Calculated properties

Compound	Space group	System	Method	Remark	Result
a shorted capacitor of polar (Pca21) ZrO2 (001) between Rh(111) electrodes	-	8 cation planes thick, fcc Rh strained to fit the film, abrupt single-domain model, polarization counted from cubic fluorite	TASK on r2SCAN+rVV10 geometries	the same calculation in r2SCAN+rVV10 missed its lab check; includes any change in the interface's bonding	ferroelectric modulation of the electron barrier height (polarisation away from minus towards the electrode) -0.74 eV
Ag	Fm-3m	Ca impurity	r²SCAN	this method missed its lab check on differences between solutes	equilibrium activation enthalpy of vacancy-assisted diffusion, with its most stable site as the zero of energy 1.22 eV
pristine TiN(100)	-	ordered monolayer of the carboxylic acid C12H24O3 (R-COOH → RCOO* + ½ H2, R = 11-hydroxyundecyl), 4.48 molecules/nm², 2 per cell	BEEF-vdW on rev-vdW-DF2 geometries	this kind of calculation missed its lab check; such changes were mostly too negative	ΔWF upon coating 0.26 eV
buckled-dimer Si0.5Ge0.5(100)p(2×2) surface without adsorbates	-	O atom (bonded to H and O) of intact adsorbed H2O2, surface coverage 0.82 nm⁻²	r2SCAN ΔSCF on r2SCAN+rVV10 geometries	one random arrangement of the alloy; at best metastable, as a reacted form is lower; less sure, as electrons probably drifted into a level that the hole pulls down	BE(O 1s) relative to E_vac of the surface prior to adsorption (single-line experimental calibration) 537.30 eV
free-standing (010) slab of polar orthorhombic (Pca21) HfO2 with 6 cation layers	-	polar axis c, 2×1 cell, bare, doped with 2 La for Hf and 1 O vacancy per 53 Å² cell, dopants in the second cation layer at the face with the higher vacuum level before doping	r2SCAN+rVV10	this method missed its lab check; includes the doped film's leaving its phase with the dopants in the middle	ΔE_seg referenced to the film's central layers (negative if exothermic) -0.042 eV per La
monolayer GaS on a polar monolayer of α-In2Se3	-	2×2 on √3×√3 cells, rotated by 30°, the polar layer strained to fit, as the polar layer's dipole switches from away from GaS to toward it	optB86b-vdW	not checked against measurements; sensitive to the choice of valence shells	total-energy change per area, ΔE_tot/A 0.57 meV/Å^2
the reaction SiHCl3* → SiHCl2* + Cl* on Si-terminated MnP-type RhSi(011) (axes b < a < c) precovered with 12.6 Si per nm²	-	1.58 nm² cell	rev-vdW-DF2	the search may have missed a lower arrangement of the layer; the saddle is mainly another motion than the bond's breaking	length of the breaking Si-Cl bond in the transition state 2.21 Å; imaginary frequency of the transition state (magnitude, rigid slab) 28 cm-1; net Bader charge of the adsorbate at the transition state -0.49 e; ΔE_ZPE‡ for the forward reaction -0.02 eV
tetragonal TiSrO3	I4/mcm	substitutional Os impurity at the Ti site (Os_{Ti}), charge +2, spin 1, about C1 symmetry, nucleus: O with 1 Os at 1.96 Å, 1 Ti at 1.98 Å and 2 Sr at 2.74 to 2.75 Å, 1.96 Å from the atom with the most spin	DD-PBE0 on HSE06 geometries	some of the distortion may be the host's own	Fermi contact hyperfine coupling a_iso of ¹⁷O -1.23 MHz; anisotropic ¹⁷O hyperfine coupling constant b (A∥ = a + 2b) 4.45 MHz; ¹⁷O NQCC -4.27 MHz; integrated spin magnetization in the atom's Voronoi volume 0.114 electrons
bare c(4×4)β-reconstructed GaAs(001) surface	-	reaction CCl4(g) → CCl3* + Cl* (dissociative adsorption) at the two atoms of one dimer (bare As and bare As), middle dimer of the dimer group, 1.28 nm² slab cell	r2SCAN+rVV10	-	product-state bond length of the newly formed C–As bond 2.06 Å; product-state bond length of the newly formed Cl–As bond 2.38 Å
an O vacancy near the interface of amorphous ZrO2 on amorphous Al2O3	-	3.2 Å into the amorphous ZrO2 from interface 1, at a site bonded to 3 Zr	TASK	one site in one model; a metastable level in HSE06; the glass itself may hold the carrier; a lower structure may be missing; the same calculation in HSE06 missed its lab check	trap energy ET − EV for the +2/+1 transition, with respect to the a-ZrO2 valence band 4.09 eV
amorphous In-Zn oxide (In:Zn = 1:3)	-	O atom (bonded to 2 In and 2 Zn; 3.63 Å from the defect) at an O vacancy holding one H (charge +1; as H on metal; the missing O was bonded to 3 In and 1 Zn; nearest metals In at 2.0 Å, In at 2.3 Å, Zn at 2.6 Å, In at 2.7 Å and In at 3.6 Å)	LAK on r2SCAN geometries	such values missed their lab check; a learned potential made the glass; the sign means little, as η is near 1	¹⁷O C_Q 2.44 MHz
amorphous In-Ga oxide (In:Ga = 1:1)	-	O atom (bonded to 3 In at 2.02 to 2.09 Å), defect-free, quenched sample 6	r²SCAN	such values missed their lab check; a learned potential made the glass	¹⁷O C_Q 4.47 MHz; quadrupole asymmetry parameter η 0.58
amorphous Ga-Zn-O with Ga:Zn = 5:1	-	O atom (bonded to 3 Ga; 3.41 Å from the defect) at interstitial H (charge -1; as a hydroxyl; nearest metals Ga at 2.5 Å, Ga at 2.5 Å, Ga at 2.5 Å, Zn at 2.6 Å and Ga at 3.2 Å)	r²SCAN	such values missed their lab check; a learned potential made the glass; metals trap two of the electrons	¹⁷O C_Q 4.55 MHz; quadrupole asymmetry parameter η 0.40
zircon (ZrSiO4)	-	substitutional Al impurity at the Si site paired with a substitutional Al impurity at the Si site (Al_{Si}–Al_{Si}), charge -1, spin 1/2, about Cs symmetry, nucleus: O with 1 Si at 1.63 Å and 2 Zr at 2.13 to 2.32 Å, 2.79 Å from the atom with the most spin, mean of 2 alike	PBEsol on HSE06 geometries	this charge is never the stable one; the sign means little, as η is near 1	¹⁷O NQCC 2.26 MHz
4H-SiC	P63mc	C self-interstitial paired with a substitutional Ti impurity at the Si site (C_{i}–Ti_{Si}), lowest-energy structure taken separately for each charge	HSE	not checked against measurements	change in defect formation energy at -1.5% volumetric strain under hydrostatic deformation, charge state 0 333 meV; change in defect formation energy at +1.5% volumetric strain under hydrostatic deformation, charge state 0 -325 meV; change in defect formation energy at -2% biaxial strain in the (001) plane for charge state 0 1085 meV; change in defect formation energy at +2% biaxial strain in the (001) plane for charge state 0 -1068 meV; E_form(ε = -1%) − E_form(ε = 0), uniaxial σ ∥ [100], q = 0, lowest-energy orientation 113 meV; E_form(ε = +1%) − E_form(ε = 0), uniaxial σ ∥ [100], q = 0, lowest-energy orientation -270 meV
Mo2C	Pbcn	ζ-Fe2N structure type, a < c < b setting, uniaxial tensile stress along [100] with all other stress components relaxed to zero	r²SCAN	-	true stress at 13.8% elongation 23.7 GPa; true stress at 15% elongation 23.4 GPa; true stress at 15.3% elongation 21.5 GPa; true stress at 15.6% elongation 20.3 GPa; true stress at 16.2% elongation 20.4 GPa; true stress at 17.5% elongation 20.7 GPa
tetragonal PbZr0.5Ti0.5O3(001) thin film (space group P4mm) with chromium (001) top and bottom electrodes shorted together	-	16 cation planes thick, ending in (Zr,Ti)O2 below and PbO above, ordered alloy, bcc Cr strained to fit the film, abrupt single-domain model, polarized away from the top interface	LDA on r2SCAN+rVV10 geometries	not checked against measurements; sensitive to spin; carriers spilled into the film in r2SCAN+rVV10, so barriers and fields reflect a pinned band edge, not the interface	normal component of the electric field within the film (negative if directed against the polarisation) -0.8 MV/cm
surface reaction Si2Cl6(ads) → 2 SiCl3(ads) on Si-terminated TaSi2(10-12) with 2.6 N(CH3)2 per nm² coadsorbed	-	periodic surface cell of 1.53 square nanometres	r2SCAN+rVV10//rev-vdW-DF2	the same calculation in rev-vdW-DF2 missed its lab check on clean surfaces' barriers; a lower path, on which other bonds change too, may exist; only an estimate, as no saddle converged	Ea from the adsorbed reactant 1.65 eV; ETS − E(gas-phase reactant) 0.97 eV; ΔETS relative to the clean surface (gas-phase reference for both) 0.60 eV
layered hexagonal (held flat) Zn0.67Mg0.33O with Hf on 4.17% of the cation sites and compensating vacancies on 4.17% of the cation sites	-	stress-free, one quasi-random Zn28Mg16Hf2O48 cell	LDA	not checked against measurements	energy referenced to the wurtzite polymorph 17.8 meV per formula unit
TS2 of aqueous HF/HCl etching of the Si-N bond in Si(NHSiH3)2(OH)-NHSiH3, a silicon nitride cluster	-	3 further explicit waters, etchant at 1 mol/L, its parts already together, associative path; at this point: H transfer	B3LYP-D4/C-PCM	-	internuclear distance of the scissile Si–N bond to the leaving group 1.997 Å
near-interface B–H complex (B on the Si site) in SiO2/Si(001)	-	0.6 Å on the silicon side of interface no. 1	HSE	one site in one model; not checked against measurements	ΔE_rxn for passivation (ref. molecular H2, EF at Si midgap, neg. = exothermic) -0.96 eV
amorphous In-Ga-O with In:Ga = 1:5	-	Ga atom (neighbours O at 1.89, 1.90, 1.94, 2.03, 2.14 and 2.35 Å; nearest metal Ga at 2.84 Å; 2.49 Å from the defect) at interstitial H (charge +1; as a hydroxyl; nearest metals Ga at 2.3 Å, Ga at 2.5 Å, Ga at 2.5 Å, Ga at 2.7 Å and Ga at 3.2 Å)	HSE06 on r2SCAN geometries	such values missed their lab check; a learned potential made the glass	quadrupole interaction constant C_Q of the ⁷¹Ga nucleus -26.7 MHz; quadrupole asymmetry parameter η 0.42
complex of one oxygen vacancy and 2 hydrogen atoms near the interface of amorphous Al2O3 with the β-Ga2O3(-201) substrate	-	3.3 Å into β-Ga2O3 from interface 1	r²SCAN	one site in one model; one charge is only metastable; includes a wider rearrangement of the stack; its depth differs with its charge; the same calculation in HSE06 missed its lab check	ε(+2/+1) − E_VBM(β-Ga2O3) 4.33 eV; ε(+2/0) − E_VBM(β-Ga2O3) 3.04 eV
In-Ga-Zn oxide (amorphous, 1:2:1 metal atomic ratio)	-	18 In atoms, sample 5, generated by quenching, no defect introduced	HSE06 on r2SCAN geometries	such values missed their lab check, which had only other elements; a learned potential made the glass	avg. ¹¹⁵In QCC magnitude (C_Q, all sites) 252 MHz; mean abs(C_Q) of ¹¹⁵In (10 sites, In–O CN = 5) 280 MHz; mean abs(C_Q) of ¹¹⁵In (7 sites, In–O CN = 6) 219 MHz